DFT results

## cubic GeTe [Fm-3m]
DFT (PBE) results
ΔH_f: -0.08 eV atom⁻¹
lab value: GeTe (R3m): formation enthalpy = -7.8 kcal/mol (298 K)

## PbAs2O6 [P-31m]
DFT (PBEsol) results
ΔH_f: -1.38 eV atom⁻¹

## RbAlH4 [I-4m2]
MACE-MPA-0+D3(BJ) (machine-learned potential) results
ΔH_f: -0.25 eV atom⁻¹

## WGeO4 [P4/mmm]
DFT (PBE) results
ΔH_f: -1.40 eV atom⁻¹

## BiTaTe4 [P-6m2]
DFT-LDA results
remark: doubtful: it includes the strain energy of another functional's geometry
ΔH_f: -0.10 eV atom⁻¹

## In4SeS3 [P-3m1], P-3m1-ordered, unlike-pair fraction 0%
PBE+D3(BJ) results
ΔH_f: -0.57 eV atom⁻¹

## GeSiO4 [P-3m1]
r2SCAN meta-GGA results
remark: doubtful: it includes the strain energy of another functional's geometry
ΔH_f: -2.27 eV atom⁻¹

## NaAg3I4 [P-43m]
DFT (PBE) results
ΔH_f: -0.60 eV atom⁻¹

## Hf2TaC3 [I4/mmm]
PET-MAD-S 1.6 (machine-learned potential) results
ΔH_f: -1.01 eV atom⁻¹

## Ge3N4 [I-43d]
r2SCAN meta-GGA results
remark: doubtful: it includes the strain energy of another functional's geometry
ΔH_f: -0.09 eV atom⁻¹
lab value: Ge3N4 (phase not stated): formation enthalpy = -63 kJ/mol

## ScIr6AsP3 [P-6]
SCAN results
remark: doubtful: it includes the strain energy of another functional's geometry
ΔH_f: -0.54 eV atom⁻¹

## CePtGa3 [I-4m2]
WC results
ΔH_f: -0.68 eV atom⁻¹

## Y4AlN5 [I4/mmm]
SevenNet-0 (machine-learned potential) results
ΔH_f: -1.48 eV atom⁻¹

## CrMnB8 [C2/m]
DFT (PBEsol) results
ΔH_f: -0.33 eV atom⁻¹

## Pb2ZrTiO6 [Fm-3m]
DFT (PBE) results
ΔH_f: -2.34 eV atom⁻¹

## Hf2NTe [Pmm2]
LAK results
remark: doubtful: it includes the strain energy of another functional's geometry
ΔH_f: -0.64 eV atom⁻¹

## NbTiMo2Si8 [Pm]
r²SCAN+rVV10 results
remark: doubtful: it includes the strain energy of another functional's geometry
ΔH_f: -0.28 eV atom⁻¹

## SrZn2Ge2 [I4/mmm]
SevenNet-l3i5 (machine-learned potential) results
ΔH_f: -0.37 eV atom⁻¹

## HfWN2 [P3m1]
r2SCAN meta-GGA results
ΔH_f: -0.82 eV atom⁻¹

## KCrBr3 [Pm-3m]
DFT (PBEsol) results
ΔH_f: -1.17 eV atom⁻¹

## Pb2SnTiO6 [P4mm]
SevenNet-l3i5+D3(BJ) (machine-learned potential) results
ΔH_f: -1.92 eV atom⁻¹

## PtNiGe3 [P3m1]
SevenNet-0 (machine-learned potential) results
ΔH_f: -0.24 eV atom⁻¹

## Ga2SbF [P-6m2]
DFT-LDA results
ΔH_f: -0.63 eV atom⁻¹

## Mg2SnO3 [P-3m1]
DFT (PBEsol) results
ΔH_f: -2.08 eV atom⁻¹

## Lu12Fe3In2 [I4/mmm]
DFT (PBE) results
ΔH_f: -0.21 eV atom⁻¹

## Cu2Pt [R32]
DFT (PBEsol) results
ΔH_f: -0.08 eV atom⁻¹

## MoTaSi2 [R-3m]
DFT (PBE) results
ΔH_f: 0.11 eV atom⁻¹

## Hf4S7Se [P3m1]
PBE+D3(BJ) results
ΔH_f: -1.65 eV atom⁻¹

## PbSiCSn [P3m1]
DFT (PBEsol) results
ΔH_f: 0.67 eV atom⁻¹

## SnSi5Ge6 [Pmm2]
DFT (PBE) results
remark: doubtful: it includes the strain energy of another functional's geometry
ΔH_f: 0.06 eV atom⁻¹

## LiCu [R-3m]
DFT (PBEsol) results
ΔH_f: 0.02 eV atom⁻¹

## Hf3ZrO8 [P-4m2]
SCAN results
remark: doubtful: it includes the strain energy of another functional's geometry
ΔH_f: -3.87 eV atom⁻¹